Simulation summary

r²SCAN with the coupling to phonons predicts that Sc$_8$O$_6$N in Fm$\bar{3}$m (spin-orbit: if heavy) has a linear specific heat coefficient γ$_{el}$ (r2SCAN, incl. any SOC correction) of 18.39 mJ/(mol K²).